Computed values

cubic ScPdSn [F-43m] by DFT (PBEsol) => elastic constant C44 32.47 GPa, intraband plasma frequency ωp (isotropic average) 4.154 eV, direction-averaged ρλ 11.70 10⁻¹⁶ Ω m², Poisson's ratio νH in the Hill approximation 0.351, longitudinal wave velocity of the polycrystalline aggregate 4.613 km s⁻¹, aggregate shear-wave velocity VS 2.210 km s⁻¹
tetragonal Mg3SnTe4 [P4/mmm] by DFT (PBEsol) => elastic constant C44 22.69 GPa, Poisson's ratio νH in the Hill approximation 0.249, longitudinal wave velocity of the polycrystalline aggregate 4.072 km s⁻¹, aggregate shear-wave velocity VS 2.356 km s⁻¹, Debye temperature from elastic wave velocities 258.6 K
YRh4CuGa2 [P4/mmm] by PET-OMAD-S (machine-learned potential) => elastic constant C44 76.03 GPa, Poisson's ratio νH in the Hill approximation 0.333, longitudinal wave velocity of the polycrystalline aggregate 5.060 km s⁻¹, aggregate shear-wave velocity VS 2.535 km s⁻¹, Debye temperature from elastic wave velocities 347.7 K
LaHCl2 [R3m] by PET-MAD-S 1.6+D3(BJ) (machine-learned potential) => elastic constant C44 7.44 GPa, Poisson's ratio νH in the Hill approximation 0.221
hexagonal Ti6RuTe2 [P-62m] by PET-OMat-S (machine-learned potential) => elastic constant C44 45.33 GPa, Poisson's ratio νH in the Hill approximation 0.360, longitudinal wave velocity of the polycrystalline aggregate 4.915 km s⁻¹, aggregate shear-wave velocity VS 2.300 km s⁻¹, Debye temperature from elastic wave velocities 294.1 K
rhombohedral AlGeS2 [R-3m] by PET-OMAD-S (machine-learned potential) => elastic constant C44 48.33 GPa, Poisson's ratio νH in the Hill approximation 0.196, longitudinal wave velocity of the polycrystalline aggregate 6.387 km s⁻¹, aggregate shear-wave velocity VS 3.929 km s⁻¹, Debye temperature from elastic wave velocities 479.9 K
rhombohedral NaInO2 (sodium indate) [R-3m] by PET-OMAD-S (machine-learned potential) => elastic constant C44 42.20 GPa, Poisson's ratio νH in the Hill approximation 0.247, longitudinal wave velocity of the polycrystalline aggregate 5.475 km s⁻¹, aggregate shear-wave velocity VS 3.174 km s⁻¹, Debye temperature from elastic wave velocities 452.2 K
tetragonal Sr3STe2 [I4/mmm] by PET-MAD-S 1.6 (machine-learned potential) => elastic constant C44 18.24 GPa, Poisson's ratio νH in the Hill approximation 0.234, longitudinal wave velocity of the polycrystalline aggregate 4.013 km s⁻¹, aggregate shear-wave velocity VS 2.366 km s⁻¹, Debye temperature from elastic wave velocities 240.5 K